* gaseous InH2(SMe), name: dihydrido(methanethiolato)indium: ωB97M-V//ωB97X-D3(BJ) weight of In-centered 5p orbitals in the relaxed anion's excess-electron orbital 57 %, weight of In-centered 5s orbitals in the relaxed anion's excess-electron orbital 18 %, weight of H-centered 1s orbitals in the relaxed anion's excess-electron orbital 10 %, weight of S-centered 3p orbitals in the relaxed anion's excess-electron orbital 10 %, fraction of the relaxed anion's excess-electron orbital outside the occupied free-atom shells 6 %, rms radius of the added electron's orbital at the anion equilibrium geometry 2.2 Å
* gaseous InH(OH), name: hydrido(hydroxo)indium: ωB97M-V//ωB97X-D3(BJ) weight of In-centered 5p orbitals in the relaxed anion's excess-electron orbital 41 %, weight of In-centered 5s orbitals in the relaxed anion's excess-electron orbital 31 %, weight of H-centered 1s orbitals in the relaxed anion's excess-electron orbital 21 %, rms radius of the added electron's orbital at the anion equilibrium geometry 2.1 Å
* gaseous InH2(SiMe3), name: dihydrido(trimethylsilyl)indium: ωB97M-V//ωB97X-D3(BJ) weight of In-centered 5p orbitals in the relaxed anion's excess-electron orbital 74 %, weight of In-centered 5s orbitals in the relaxed anion's excess-electron orbital 9 %, weight of H-centered 1s orbitals in the relaxed anion's excess-electron orbital 4 %, weight of Si-centered 3p orbitals in the relaxed anion's excess-electron orbital 4 %, fraction of the relaxed anion's excess-electron orbital outside the occupied free-atom shells 4 %, rms radius of the added electron's orbital at the anion equilibrium geometry 2.3 Å
* gaseous InH2(OSiMe3), name: dihydrido(trimethylsiloxo)indium: ωB97M-V//ωB97X-D3(BJ) weight of In-centered 5p orbitals in the relaxed anion's excess-electron orbital 59 %, weight of In-centered 5s orbitals in the relaxed anion's excess-electron orbital 19 %, weight of H-centered 1s orbitals in the relaxed anion's excess-electron orbital 13 %, weight of O-centered 2p orbitals in the relaxed anion's excess-electron orbital 4 %, fraction of the relaxed anion's excess-electron orbital outside the occupied free-atom shells 5 %, rms radius of the added electron's orbital at the anion equilibrium geometry 2.1 Å
* gaseous In(OMe), name: methoxoindium: ωB97M-V//ωB97X-D3(BJ) (remark: more diffuse functions might bind the anion more) weight of In-centered 5p orbitals in the relaxed anion's excess-electron orbital 97 %, rms radius of the added electron's orbital at the anion equilibrium geometry 3.0 Å
* gaseous InEt2Cl, name: chlorodiethylindium: ωB97M-V//ωB97X-D3(BJ) weight of In-centered 5p orbitals in the relaxed anion's excess-electron orbital 46 %, weight of In-centered 5s orbitals in the relaxed anion's excess-electron orbital 22 %, weight of C-centered 2p orbitals in the relaxed anion's excess-electron orbital 14 %, weight of Cl-centered 3p orbitals in the relaxed anion's excess-electron orbital 4 %, fraction of the relaxed anion's excess-electron orbital outside the occupied free-atom shells 7 %, rms radius of the added electron's orbital at the anion equilibrium geometry 2.2 Å
* gaseous In(hmds), name: (bis(trimethylsilyl)amido)indium: ωB97M-V//ωB97X-D3(BJ) weight of In-centered 5p orbitals in the relaxed anion's excess-electron orbital 95 %, rms radius of the added electron's orbital at the anion equilibrium geometry 2.8 Å
* gaseous In(NEtMe)3, name: tris(ethylmethylamido)indium: ωB97M-V//ωB97X-D3(BJ) weight of In-centered 5p orbitals in the relaxed anion's excess-electron orbital 38 %, weight of In-centered 5s orbitals in the relaxed anion's excess-electron orbital 24 %, weight of N-centered 2p orbitals in the relaxed anion's excess-electron orbital 24 %, weight of H-centered 1s orbitals in the relaxed anion's excess-electron orbital 5 %, rms radius of the added electron's orbital at the anion equilibrium geometry 2.3 Å
* gaseous InH2Br, name: bromodihydridoindium: ωB97M-V//ωB97X-D3(BJ) weight of In-centered 5p orbitals in the relaxed anion's excess-electron orbital 55 %, weight of In-centered 5s orbitals in the relaxed anion's excess-electron orbital 20 %, weight of H-centered 1s orbitals in the relaxed anion's excess-electron orbital 12 %, weight of Br-centered 4p orbitals in the relaxed anion's excess-electron orbital 8 %, fraction of the relaxed anion's excess-electron orbital outside the occupied free-atom shells 6 %, rms radius of the added electron's orbital at the anion equilibrium geometry 2.1 Å
* gaseous In(MeCp), name: (methylcyclopentadienyl)indium: ωB97M-V//ωB97X-D3(BJ) (remark: more diffuse functions might bind the anion more; the ion is at best metastable) weight of In-centered 5p orbitals in the relaxed anion's excess-electron orbital 91 %, weight of C-centered 2p orbitals in the relaxed anion's excess-electron orbital 5 %, rms radius of the added electron's orbital at the anion equilibrium geometry 3.2 Å
* gaseous In(CH2tBu)Cl2, name: dichloro(neopentyl)indium: ωB97M-V//ωB97X-D3(BJ) weight of In-centered 5p orbitals in the relaxed anion's excess-electron orbital 34 %, weight of In-centered 5s orbitals in the relaxed anion's excess-electron orbital 29 %, weight of Cl-centered 3p orbitals in the relaxed anion's excess-electron orbital 14 %, weight of C-centered 2p orbitals in the relaxed anion's excess-electron orbital 12 %, fraction of the relaxed anion's excess-electron orbital outside the occupied free-atom shells 6 %, rms radius of the added electron's orbital at the anion equilibrium geometry 2.2 Å
* gaseous InMe2, name: dimethylindium: ωB97M-V//ωB97X-D3(BJ) weight of In-centered 5p orbitals in the relaxed anion's excess-electron orbital 33 %, weight of In-centered 5s orbitals in the relaxed anion's excess-electron orbital 32 %, weight of C-centered 2p orbitals in the relaxed anion's excess-electron orbital 19 %, weight of H-centered 1s orbitals in the relaxed anion's excess-electron orbital 4 %, weight of C-centered 2s orbitals in the relaxed anion's excess-electron orbital 4 %, fraction of the relaxed anion's excess-electron orbital outside the occupied free-atom shells 7 %
* gaseous InH2Et, name: ethyldihydridoindium: ωB97M-V//ωB97X-D3(BJ) weight of In-centered 5p orbitals in the relaxed anion's excess-electron orbital 71 %, weight of In-centered 5s orbitals in the relaxed anion's excess-electron orbital 13 %, weight of H-centered 1s orbitals in the relaxed anion's excess-electron orbital 7 %, rms radius of the added electron's orbital at the anion equilibrium geometry 2.3 Å
* gaseous InMe2Cl, name: chlorodimethylindium: ωB97M-V//ωB97X-D3(BJ) weight of In-centered 5p orbitals in the relaxed anion's excess-electron orbital 41 %, weight of In-centered 5s orbitals in the relaxed anion's excess-electron orbital 25 %, weight of C-centered 2p orbitals in the relaxed anion's excess-electron orbital 12 %, weight of Cl-centered 3p orbitals in the relaxed anion's excess-electron orbital 5 %, weight of H-centered 1s orbitals in the relaxed anion's excess-electron orbital 4 %, fraction of the relaxed anion's excess-electron orbital outside the occupied free-atom shells 9 %
* gaseous InH2F, name: fluorodihydridoindium: ωB97M-V//ωB97X-D3(BJ) weight of In-centered 5p orbitals in the relaxed anion's excess-electron orbital 58 %, weight of In-centered 5s orbitals in the relaxed anion's excess-electron orbital 20 %, weight of H-centered 1s orbitals in the relaxed anion's excess-electron orbital 13 %, fraction of the relaxed anion's excess-electron orbital outside the occupied free-atom shells 5 %, rms radius of the added electron's orbital at the anion equilibrium geometry 2.1 Å
* gaseous InMe2(nBu), name: butyldimethylindium: ωB97M-V//ωB97X-D3(BJ) weight of In-centered 5p orbitals in the relaxed anion's excess-electron orbital 58 %, weight of In-centered 5s orbitals in the relaxed anion's excess-electron orbital 17 %, weight of C-centered 2p orbitals in the relaxed anion's excess-electron orbital 10 %, weight of H-centered 1s orbitals in the relaxed anion's excess-electron orbital 5 %, fraction of the relaxed anion's excess-electron orbital outside the occupied free-atom shells 6 %, rms radius of the added electron's orbital at the anion equilibrium geometry 2.4 Å
* gaseous InMe2I, name: iododimethylindium: ωB97M-V//ωB97X-D3(BJ) weight of In-centered 5p orbitals in the relaxed anion's excess-electron orbital 41 %, weight of In-centered 5s orbitals in the relaxed anion's excess-electron orbital 24 %, weight of C-centered 2p orbitals in the relaxed anion's excess-electron orbital 12 %, weight of I-centered 5p orbitals in the relaxed anion's excess-electron orbital 8 %, fraction of the relaxed anion's excess-electron orbital outside the occupied free-atom shells 9 %, rms radius of the added electron's orbital at the anion equilibrium geometry 2.3 Å
* gaseous InMe2(NMe2), name: (dimethylamido)dimethylindium: ωB97M-V//ωB97X-D3(BJ) weight of In-centered 5p orbitals in the relaxed anion's excess-electron orbital 44 %, weight of In-centered 5s orbitals in the relaxed anion's excess-electron orbital 20 %, weight of C-centered 2p orbitals in the relaxed anion's excess-electron orbital 9 %, weight of N-centered 2p orbitals in the relaxed anion's excess-electron orbital 8 %, weight of H-centered 1s orbitals in the relaxed anion's excess-electron orbital 6 %, fraction of the relaxed anion's excess-electron orbital outside the occupied free-atom shells 10 %
* gaseous InMe2Br, name: bromodimethylindium: ωB97M-V//ωB97X-D3(BJ) weight of In-centered 5p orbitals in the relaxed anion's excess-electron orbital 41 %, weight of In-centered 5s orbitals in the relaxed anion's excess-electron orbital 24 %, weight of C-centered 2p orbitals in the relaxed anion's excess-electron orbital 12 %, weight of Br-centered 4p orbitals in the relaxed anion's excess-electron orbital 6 %, fraction of the relaxed anion's excess-electron orbital outside the occupied free-atom shells 9 %, rms radius of the added electron's orbital at the anion equilibrium geometry 2.2 Å
* gaseous In(NMe2)3, name: tris(dimethylamido)indium: ωB97M-V//ωB97X-D3(BJ) weight of In-centered 5p orbitals in the relaxed anion's excess-electron orbital 34 %, weight of N-centered 2p orbitals in the relaxed anion's excess-electron orbital 26 %, weight of In-centered 5s orbitals in the relaxed anion's excess-electron orbital 25 %, weight of H-centered 1s orbitals in the relaxed anion's excess-electron orbital 5 %, fraction of the relaxed anion's excess-electron orbital outside the occupied free-atom shells 5 %, rms radius of the added electron's orbital at the anion equilibrium geometry 2.3 Å